- baddeleyite (ZrO2), V_O-Si_Zr associate, charge +2, on the O site with 4 Zr at 2.15 to 2.27 Å and the O site with 3 Zr at 2.05 to 2.16 Å, atom: Zr with 6 O at 2.02 to 2.24 Å, 2.2 Å from the defect: HSE06 ΔSCF on r2SCAN geometries (remark: such values missed their lab check, which had only other elements) core-level Zr 3d binding-energy shift (relative to the perfect crystal) 0.66 eV
- a-ZrO2 on a-Al2O3, Zr atom (bonded to 5 O at 2.05 to 2.42 Å; 2.4 Å from the defect's centre; 2.0 Å into the amorphous ZrO2 from the interface) at an O vacancy (charge +1; spin moment 1 μB; 3.1 Å into the amorphous ZrO2 from the interface) in a stack: r2SCAN ΔSCF on HSE06 geometries (remark: atoms' shifts narrowly missed their lab check; one small model of the interface; the mean of any spin-split line; includes a wider rearrangement of the stack) core-level Zr 3d binding-energy shift (relative to the same atom without the defect) -0.78 eV
- zircon-type ZrSiO4, Al_Si, charge -1, atom: Zr with 8 O at 2.14 to 2.30 Å, 3.0 Å from the defect: r2SCAN ΔSCF (remark: such values missed their lab check, which had only other elements) core-level Zr 3d binding-energy shift (relative to the perfect crystal) -0.47 eV, initial-state part of the Zr 3d shift (relative to the perfect crystal) -0.47 eV, final-state (screening) part of the Zr 3d shift (relative to the perfect crystal) 0.00 eV
- orthorhombic Hf0.5Zr0.5O2(100) on amorphous SiO2, Zr atom (bonded to 6 O at 1.99 to 2.20 Å; 2.4 Å from the defect's centre; 3.8 Å into the orthorhombic Hf0.5Zr0.5O2 from the interface) at an O vacancy (charge +2; 3.0 Å into the orthorhombic Hf0.5Zr0.5O2 from the interface) in a stack: PBEsol ΔSCF on HSE06 geometries (remark: atoms' shifts narrowly missed their lab check; one small model of the interface; the alloy is an ordered stand-in) core-level Zr 3d binding-energy shift (relative to the mean line inside the orthorhombic Hf0.5Zr0.5O2 without the defect) 0.28 eV, initial-state part of the Zr 3d shift (relative to the mean line inside the orthorhombic Hf0.5Zr0.5O2 without the defect) 0.27 eV, final-state (screening) part of the Zr 3d shift (relative to the mean line inside the orthorhombic Hf0.5Zr0.5O2 without the defect) 0.01 eV
- ordered Hf0.5Zr0.5O2 [Pc], V_Zr-V_O associate, polar orthorhombic phase, Hf and Zr in alternate (001) planes, charge -2, on the O site with 2 Zr at 2.04 to 2.16 Å and 1 Hf at 2.13 Å, atom: Zr with 6 O at 2.00 to 2.26 Å, 2.4 Å from the defect: PBEsol ΔSCF on r2SCAN geometries (remark: such values missed their lab check, which had only other elements) core-level Zr 3d binding-energy shift (relative to the perfect crystal) -0.21 eV